First-principles data

Task: estimate the DFT-r2SCAN result for a neutral Pd vacancy defect (Vac_Pd) in Pd2PtHf in Cmcm (pure-element reservoirs, 32-atom supercell).
Answer: formation enthalpy 2.00 eV

Task: estimate the r2SCAN+D3(BJ) result for a neutral interstitial Li atom (Li_i) in Sn3ZrS7Se in P3m1 (pure-element reservoirs, 36-atom supercell).
Answer: formation enthalpy -1.65 eV

Q: What does DFT-HSE06 give for a neutral Ti vacancy defect (Vac_Ti) (next to 3 As, 3 Ga and 2 Ti) in Ga3Ti10As3 in P-62m (pure-element reservoirs, 48-atom supercell) (remark: doubtful: it includes the strain energy of another functional's geometry)?
A: The formation enthalpy is 2.49 eV.

Q: What does DFT-r2SCAN give for a neutral Pd vacancy defect (Vac_Pd) (site 2 of 3) in Sn3Pd4LaBa2 in P-4m2 (pure-element reservoirs, 30-atom supercell)?
A: The formation enthalpy is 1.29 eV.

Task: estimate the DFT-r2SCAN result for a neutral In-on-Ga antisite (site 1 of 4) in InGa4NAs4 in Cm (30-atom cell, from the pure elements).
Answer: formation enthalpy 0.49 eV

Task: estimate the DFT (LDA) result for a neutral Zr antisite on the Hf site (Zr_Hf) in Zr2HfS6 in P-3m1 (pure-element reservoirs, 36-atom supercell) (remark: doubtful: it includes the strain energy of another functional's geometry).
Answer: formation enthalpy -0.26 eV

Q: What does DFT-HSE06 give for a neutral Au vacancy in BaCaAu2As2 in P-3m1 (24-atom cell, from the pure elements) (remark: doubtful: it includes the strain energy of another functional's geometry)?
A: The formation enthalpy is 0.71 eV.

Task: estimate the PET-OMat-S (machine-learned potential) result for a neutral Ir vacancy (12-fold site) in Y2HfIr3 in P4/mmm (24-atom cell, from the pure elements).
Answer: formation enthalpy 1.39 eV

Task: estimate the r2SCAN+rVV10 result for a neutral Sn vacancy defect (Vac_Sn) (site 2 of 2) in Sn4TaSe10 in P-3m1 (pure-element reservoirs, 45-atom supercell) (remark: doubtful: it includes the strain energy of another functional's geometry).
Answer: formation enthalpy 2.83 eV

Q: What does r2SCAN+SOC give for a neutral Sr antisite on the Cu site (Sr_Cu) in CuSrGe in P4/nmm (pure-element reservoirs, 24-atom supercell) (remark: doubtful: it includes the strain energy of another functional's geometry)?
A: The formation enthalpy is 1.93 eV.

Task: estimate the r2SCAN+D3(BJ) result for a neutral Pd vacancy defect (Vac_Pd) (next to 5 In and 7 Pd) in InPd2 in C2/m (supercell of 36 atoms, under palladium-rich conditions) (remark: doubtful: it includes the strain energy of another functional's geometry).
Answer: formation enthalpy 1.42 eV

Q: What does DFT-PBEsol give for a neutral vanadium vacancy defect (Va_V) (site 2 of 4) in V8Ta3Ti in P3m1 (pure-element reservoirs, 36-atom supercell)?
A: The formation enthalpy is 2.26 eV.

Q: What does rev-vdW-DF2 give for a neutral Se vacancy defect (Vac_Se) (next to 4 Hg) in Hg5CdSe2Te4 in Cm (pure-element reservoirs, 36-atom supercell) (remark: doubtful: it includes the strain energy of another functional's geometry)?
A: The formation enthalpy is 0.74 eV.

Task: estimate the r2SCAN+D3(BJ)-ATM result for a neutral O vacancy defect (Vac_O) (site 2 of 9) in Zr4YO9 in P1 (pure-element reservoirs, 28-atom supercell).
Answer: formation enthalpy 5.74 eV

Q: What does DFT-PBEsol give for a neutral Pd vacancy defect (Vac_Pd) in PdY4S2 in Cmcm (pure-element reservoirs, 28-atom supercell) (remark: doubtful: it relaxed to a cell whose proportions differ from the given one's by over 8%)?
A: The formation enthalpy is 2.54 eV.

Q: What does BEEF-vdW give for a neutral Al vacancy defect (Vac_Al) (site 2 of 2) in Al3Ni2U in Cmmm (pure-element reservoirs, 36-atom supercell) (remark: doubtful: it includes the strain energy of another functional's geometry)?
A: The formation enthalpy is 2.32 eV.

Q: What does SG4 give for a neutral Ba vacancy defect (Vac_Ba) in Cu2RhBa in R3m (pure-element reservoirs, 32-atom supercell) (remark: doubtful: it includes the strain energy of another functional's geometry)?
A: The formation enthalpy is 3.28 eV.

Q: What does r2SCAN+SOC give for a neutral Al vacancy (site 2 of 2) in Y9Al3N2 in P-3m1 (28-atom cell, from the pure elements) (remark: doubtful: it includes the strain energy of another functional's geometry)?
A: The formation enthalpy is 2.85 eV.

Q: What does DFT-PBEsol give for a neutral interstitial Li atom (Li_i) in In7ScN8 in C2/m (pure-element reservoirs, 32-atom supercell)?
A: The formation enthalpy is 2.18 eV.

Q: What does DFT-r2SCAN give for a neutral Al antisite on the Ti site (Al_Ti) in Al5Ti2Zr in C2/m (pure-element reservoirs, 32-atom supercell)?
A: The formation enthalpy is 0.40 eV.

Task: estimate the DFT-HSE06 result for a neutral Pd vacancy (site 3 of 4) in MgTi2Pd9 in P4/mmm (48-atom cell, from the pure elements) (remark: doubtful: it includes the strain energy of another functional's geometry).
Answer: formation enthalpy 1.97 eV

Q: What does DFT (LDA) give for a neutral Ga vacancy defect (Vac_Ga) (site 7 of 7) in Ga7PAs6 in R3m (pure-element reservoirs, 42-atom supercell) (remark: doubtful: it includes the strain energy of another functional's geometry)?
A: The formation enthalpy is 3.29 eV.

Task: estimate the DFT-PBEsol result for a neutral S vacancy defect (Vac_S) (site 1 of 3) in EuKSiS4 in P2_1/m (pure-element reservoirs, 28-atom supercell).
Answer: formation enthalpy 1.51 eV

Q: What does rMS-RPBEl give for a neutral H interstitial in CuSbSnS4 in Imma (28-atom cell, from the pure elements) (remark: doubtful: it includes the strain energy of another functional's geometry)?
A: The formation enthalpy is 0.61 eV.

Q: What does PET-OMAD-S (machine-learned potential) give for a neutral Ge antisite on the vanadium site (Ge_V) (site 2 of 3) in V7Ge in I4/mmm (supercell of 32 atoms, under germanium-rich conditions)?
A: The formation enthalpy is -1.31 eV.

Task: estimate the MACE-MPA-0 (machine-learned potential) result for a neutral Fe antisite on the B site (Fe_B) (site 1 of 3) in FeHfB4 in Cmmm (pure-element reservoirs, 24-atom supercell).
Answer: formation enthalpy 3.22 eV

Task: estimate the DFT-r2SCAN result for a neutral interstitial Cu atom (Cu_i) in SnCs2Cl4Br2 in I4/mmm (pure-element reservoirs, 36-atom supercell).
Answer: formation enthalpy 1.38 eV

Q: What does MS-B86bl give for a neutral Ti vacancy in Sc4TiAl3 in P4/mmm (32-atom cell, from the pure elements) (remark: doubtful: it includes the strain energy of another functional's geometry)?
A: The formation enthalpy is 0.29 eV.

Task: estimate the DFT-r2SCAN result for a neutral Fe self-interstitial (Fe_i) in V2FeAg2RbO8 in P-3 (pure-element reservoirs, 42-atom supercell) (remark: not the ground state; doubtful).
Answer: formation enthalpy 1.54 eV

Task: estimate the PET-MAD-S 1.6 (machine-learned potential) result for a neutral Pd-on-Se antisite in Pd8Zn2Se in P4/mmm (44-atom cell, from the pure elements).
Answer: formation enthalpy 2.26 eV

Q: What does vdW-DF2 give for a neutral Zn interstitial in Ra2ZnBi2 in C2/c (30-atom cell, from the pure elements) (remark: doubtful: it includes the strain energy of another functional's geometry)?
A: The formation enthalpy is 0.82 eV.

Q: What does DFT-PBEsol give for a neutral Pd vacancy defect (Vac_Pd) in PdLi2TeO6 in R3 (pure-element reservoirs, 40-atom supercell)?
A: The formation enthalpy is 6.66 eV.